{"compound": "antiperovskite Ca₃NBi", "space_group": "Pm-3m, no. 221", "method": "GLLB-SC", "effective mass of electrons [mₑ]": 0.23}